Simulation summary

* ZrVB4 (zirconium vanadium boride) (Immm, No. 71): PBE (remark: doubtful: it includes the strain energy of another functional's geometry) energy of mixing from ZrB2 and VB2 in the P6/mmm structure 95.13 meV/atom